DFT results

cubic TaMoTc2 (Fm-3m, No. 225) was studied in r²SCAN, where its formation energy per atom equals -0.23 eV/atom.

Within r2SCAN+rVV10, hexagonal Ca2CuPI2 (P6_3/mmc, No. 194) is found to have a total magnetic moment per atom of 0.00 Bohr magnetons per atom.

tetragonal Cs5CuI4 (P4/m, No. 83) was studied in HSE, where its calculated smallest direct band-gap energy Eg,dir equals 2.32 eV.

Within r²SCAN, cubic Sc2CuGa (Fm-3m, No. 225) is found to have a crystal density of 5.18 g/cm³, a formation energy ΔEcp relative to the most competing phases of -2 meV/atom, an atomization energy per atom of 4.19 eV/atom and a density of states at the Fermi energy of 0.53 per eV per atom.

Within r2SCAN+rVV10, cubic Cs2GeCl6 (Fm-3m, No. 225) is found to have a crystal density of 3.50 g/cm³, a formation energy ΔEcp relative to the most competing phases of -62 meV/atom and an atomization energy per atom of 3.24 eV/atom. Measurements on Cs2GeCl6 (Fm-3m) find a density of 3.45 g/cm³ ((NH4)2PtCl6 type, single crystal).

TlRa2NbO6 (Fm-3m) was studied in a fit to the RPA's screening (on r2SCAN's bands), where its inverse screening length μ equals 1.40 Å⁻¹.

Within r²SCAN, tetragonal MgPt5Si (P4/mmm, No. 123) is found to have a total magnetic moment per atom of 0.00 Bohr magnetons per atom.

monoclinic BaGeP2S6 (P2_1, No. 4) was studied in r2SCAN+rVV10, where its volume per atom equals 24.3 A^3/atom.